Computed values

Crystal & Space group & Method & Result \\
\hline
cubic CsMnF3 & Pm-3m & r²SCAN & density 5.03 g/cm³; energy above competing phases -19 meV/atom; cohesive energy 4.29 eV/atom \\
Cs4Rb3Fe2F11 & I4/mmm & r2SCAN+U & density 4.48 g/cm³; energy above competing phases 10 meV/atom \\